Computed values

With r²SCAN+rVV10, we obtain for the band of the rock of CH3 bonded to Si (the 3rd highest in wavenumber of 3 such; one mode per cell) at the reacting site after the step O-H* + SiMe3(NMe2) → O-SiMe3* + HNMe2 on OH-functionalized Si(111) surface with one group bonded to each top-layer Si (1.2 nm² cell) (remark: an idealized termination; the product may have lower forms) a band position (harmonic approximation) of 678 cm^-1 and a harmonic wavenumber with deuterium substituted for hydrogen of 510 cm^-1.
Calculations on gaseous AlH(OtBu) (name: (tert-butoxo)hydridoaluminium) with binary-encounter-Bethe (BEB) theory on G0W0 levels//ωB97X-D3(BJ) (remark: not checked against measurements) yield an electron-impact total ionization cross section (TICS) at 8 eV of 0.0361 Å², an electron-impact total ionization cross section (TICS) at 10 eV of 0.387 Å², an electron-impact total ionization cross section (TICS) at 12 eV of 0.936 Å², an electron-impact total ionization cross section (TICS) at 15 eV of 2.70 Å², an electron-impact total ionization cross section (TICS) at 20 eV of 6.61 Å² and an electron-impact total ionization cross section (TICS) at 30 eV of 12.0 Å².
Calculations on the reaction Rh(C2H4)2Cp(g) + 1/2 CH3OH(g) → Rh(s) + CpH(g) + 2 C2H4(g) + 1/2 HCHO(g) with optB88-vdW//rev-vdW-DF2 (remark: this method missed its lab check, putting depositions too far uphill) yield a reaction energy (electronic) of 0.80 eV, a thermodynamic driving force as ΔG of reaction at 200 °C, each gas at 1 bar of -0.86 eV, a thermodynamic driving force as ΔG of reaction at 300 °C, each gas at 1 bar of -1.17 eV and a thermodynamic driving force as ΔG of reaction at 400 °C, each gas at 1 bar of -1.47 eV.
With B3LYP-D4/C-PCM, we obtain for the third transition state in the aqueous cleavage of the Ti-O bond of Ti(OH)3-OSi(OH)3 (a cluster model of a silicate of Ti) by H3PO4 (3 further explicit waters, etchant at 1 mol/L, a path on which the metal first binds the new group; at this point: H transfer) a Ti–O(leaving group) distance of 2.019 Å and an absolute value of the imaginary frequency of 665 cm^-1.
Calculations on platinum solute at the Σ11[11̄0](113) symmetrical tilt grain boundary in face-centered cubic copper (one solute atom per 0.85 nm²) with DFT-PBEsol (remark: only its sign in r2SCAN was checked against measurements) yield a free-surface minus interface segregation energy per solute atom (Rice-Wang, negative = embrittling), with the most stable site on either fracture surface of 0.09 eV.
Calculations on the gas-phase oxidative addition RhCp + H2S → RhHCp(SH) with PW6B95-D3(BJ)//ωB97X-D3(BJ) (remark: the same calculation in ωB97M-V missed its lab check on transition metals' reaction enthalpies) yield a 298 K reaction enthalpy of -189.4 kJ mol⁻¹.
With r²SCAN+rVV10, we obtain for the etch step *Ga + *NH2 + HF(g) + HF(g) → *Ga-F + HF(g) + NH3(g) (HF turning NH2 into NH3, with a second HF as the proton's relay) on GaN(10-10), with one NH2 on each top Ga and one H on each top N (0.99 nm² cell) a ΔZPE of reaction (isolated reactants to isolated products) of 0.02 eV.
Calculations on the encounter complex for gas-phase conversion of Ga(CH₃)₂F and Al(CH₃)₃ into Ga(CH₃)₃ and Al(CH₃)₂F by ligand exchange (singlet) with ωB97X-D3(BJ) yield a separation of the aluminum and fluorine atoms between which the reaction forms a bond of 3.47 Å and a Mayer bond order (MBO) of the Al–F bond created during the reaction of 0.00.
With optB88-vdW//rev-vdW-DF2, we obtain for the reaction C2H4* → 2 CH2* on Al-terminated D023-ZrAl3(110) (remark: not checked against measurements) a ΔE_r (each adsorbed species calculated separately) of -0.62 eV.
With RPBE at r²SCAN's lattice, we obtain for a substitutional Ge impurity at the Al site next to a H interstitial defect in AlN (aluminum nitride) (charge 0, Cs symmetry, local vibrational mode: the highest of 3, mainly a stretch of Ge-H) a harmonic wavenumber ν̃ of 1679 cm^-1.
Calculations on missing oxygen atom in amorphous In-Si-Zn oxide with In, Si and Zn in the atomic ratio 3:1:2 (mean over sites) with DFT-HSE06 (remark: a learned potential made the glass; not checked against measurements; the RPA puts such levels lower in energy; leaves out sites that trap nothing, so probably too deep for the whole film; some of its traps are shallow in r2SCAN, and may ionise in a larger cell) yield a trap depth E_c − E_t (0/2+) of -0.22 eV, a CTL (+2/0) depth from the CBM, including any downhill hop at each charge of -0.25 eV and a thermodynamic +2/0 transition level measured down from the CBM, both charges on a single site of 0.01 eV.
With HSE06 on r²SCAN geometries, we obtain for a Zn atom (bonded to 5 O; to 4 O without the defect; 3.85 Å from the defect) at an O vacancy (charge +2; the missing O was bonded to 2 Ga and 2 Zn; nearest metals Ga at 1.7 Å, Zn at 2.1 Å, Ga at 2.5 Å, Zn at 2.7 Å and Ga at 3.1 Å) in low-density amorphous InGaZnO₄ (4.75 g/cm³) (remark: such values missed their lab check; a learned potential made the glass; includes a lasting rearrangement of the glass; the sign means little, as η is near 1) a nuclear quadrupole coupling constant C_Q of ⁶⁷Zn of -19.4 MHz.
Calculations on the 12 O atoms (those within 4 Å of the defect) at an O vacancy (charge +2; the missing O was bonded to 2 In and 2 Zn; nearest metals Zn at 2.3 Å, Zn at 2.3 Å, In at 2.7 Å, In at 3.0 Å and Zn at 3.0 Å) in amorphous In-Zn oxide (In:Zn = 1:2) with DFT-r2SCAN (remark: not checked against measurements; a learned potential made the glass; without the cell's charged background, about 0.2 eV higher per unit of positive charge) yield a site-averaged initial-state O 1s CLBE shift relative to the same sites without the defect of 0.15 eV.
Calculations on adsorbed MoF₆ on a hydroxylated wurtzite ZnO(101̄0) slab with 3.0 terminal OH, 3.0 bridging OH and 3.0 H₂O per square nanometre (coverage 0.75 per nm², intact) with RPBE-D3//r²SCAN+rVV10 (remark: not checked against measurements; at best metastable, as a reacted form is lower in r2SCAN+rVV10; a bond of the surface opens) yield an adsorption energy (negative if bound) of -1.16 eV.
With HSE06 on r²SCAN geometries, we obtain for an O atom (bonded to 1 In, 1 Ga and 2 Zn; 2.95 Å from the defect) at interstitial H (charge -1; as H on metal; nearest metals Ga at 1.7 Å, Zn at 1.7 Å, Ga at 2.5 Å, In at 3.5 Å and In at 3.6 Å) in a-InGaZnO (In:Ga:Zn = 2:3:1) (remark: such values missed their lab check; a learned potential made the glass; usually not the lowest form at this charge; includes a lasting rearrangement of the glass) a nuclear quadrupole coupling constant C_Q of ¹⁷O of -1.30 MHz.
Calculations on a surface Al atom (bonded to 3 O, and to C of the adsorbate; 0.3 Å above the adsorbate-free surface's top heavy atom) beside the adsorbed product of the step CCTBA → CO* + C11H10Co2O5* (CCTBA dissociates at its Co-C bond) on bare α-Al₂O₃ (0001) substrate (coverage 0.73 per nm²) with HSE06 ΔSCF on r²SCAN+rVV10 geometries (remark: its lab check passed, but had no case like this; its calibration, in a metal, may not carry over; the product may have lower forms) yield an Al 2p3/2 BE (vs. E_vac of the adsorbate-free surface, one-point calibration to experiment) of 78.65 eV.